crystal & space group & theory & bulk modulus [GPa] \\
\hline
CsKNa2S2 & P4mm & DFT (PBEsol) & 24 \\
Y$_{3}$IrAg$_{2}$ & P$\bar{3}$m1 & PET-OMAD-S (machine-learned potential) & 91 \\
Cd4SSeTe2 & I-42m & DFT (PBEsol) & 48 \\
Y$_{6}$As$_{2}$PSb$_{3}$ & C2/m & MACE-MPA-0 (machine-learned potential) & 67 \\
Lu$_{3}$Se$_{2}$SF$_{3}$ & R32 & PET-MAD-S 1.6+D3(BJ) (machine-learned potential) & 106 \\
ordered HgS$_{0.2}$Te$_{0.8}$ & R3m & DFT (PBEsol) & 44 \\
InGa$_{3}$Te$_{3}$Se & P3m1 & rVV10 & 26 \\
Sr$_{3}$BAsO$_{3}$ & P6$_{3}$/mmc & DFT (PBEsol) & 59 \\
MgCu$_{2}$ZnGa$_{2}$ & P$\bar{3}$m1 & PET-MAD-S 1.6 (machine-learned potential) & 77 \\
La$_{2}$Ni$_{2}$Sn & Immm & PET-OMat-S (machine-learned potential) & 70 \\
Ta$_{2}$AlCo$_{5}$ & C222 & EAM (force field) & 189 \\
Ba4TeSe3 & R-3m & SevenNet-l3i5 (machine-learned potential) & 32 \\